## BiInTe3 in No. 11
optB86b-vdW results
remark: doubtful: it includes the strain energy of another functional's geometry
E_form: -0.21 eV atom⁻¹